DFT results

Calculations on AgZn2AlO4 (I-42m) (carriers: electrons) with PBEsol, with HSE06's band energies yield a relative contribution of acoustic phonons to the resistivity for conduction electrons, to the nearest 5 per cent of 15 % and a m*_DOS (electrons, HSE06 bands) of 0.30 m_e.